Computed values

monoclinic PdPtIn [C2/m]
functional: DFT-r2SCAN
ΔHf: -0.5 eV per atom

orthorhombic Zr3Pd4P3 [Pnma]
functional: DFT-r2SCAN
ΔHf: -1.1 eV per atom

EuPd3Al2 [P6/mmm]
functional: DFT-r2SCAN
ΔHf: -0.9 eV per atom

orthorhombic Sc2PdCuIn4 [Amm2]
functional: DFT-r2SCAN
ΔHf: -0.5 eV per atom

tetragonal Fe2Pt9Zn [P4/mmm]
functional: DFT-r2SCAN
ΔHf: -0.3 eV per atom

Ba2ZnCl6 [P21/c]
functional: r²SCAN+rVV10
ΔHf: -2.5 eV per atom

cubic Cu2TiGa [Fm-3m]
functional: DFT-r2SCAN
ΔHf: -0.3 eV per atom

Hf3ZrV8 [P3m1]
functional: DFT-r2SCAN
ΔHf: 0.0 eV per atom

URuAl [P-62m]
functional: DFT-r2SCAN
ΔHf: -0.5 eV per atom

monoclinic K2TlNpBr6 [P2_1/c]
functional: r²SCAN+U
ΔHf: -1.8 eV per atom

tetragonal Rb2CoNpO6 [I4/mmm]
functional: r²SCAN+U
ΔHf: -2.2 eV per atom

triclinic Rb2KVF6 [P-1]
functional: r²SCAN+U
ΔHf: -3.2 eV per atom

Ba2CrTe3 [Pnma]
functional: r²SCAN+rVV10
ΔHf: -1.5 eV per atom

tetragonal BaPt2S3 [P4_12_12]
functional: DFT-r2SCAN
ΔHf: -1.2 eV per atom

rhombohedral Ba6Sr8Ca [R-3]
functional: DFT-r2SCAN
ΔHf: 0.0 eV per atom

orthorhombic CaCo5Ge3 [Cmcm]
functional: DFT-r2SCAN
ΔHf: -0.2 eV per atom